BN (space group P63mc) (wurtzite structure, in shear on (0001) along [2-1-10], other stresses relaxed) was studied in DFT (r2SCAN), where its length of the most stretched B–N bond at 17.5% shear strain equals 1.611 Å, its length of the most stretched B–N bond at 21% shear strain equals 1.627 Å, its length of the most stretched B–N bond at 24.5% shear strain equals 1.648 Å, its length of the most stretched B–N bond at 28% shear strain equals 1.697 Å and its length of the most stretched B–N bond at 28.4% shear strain equals 1.712 Å.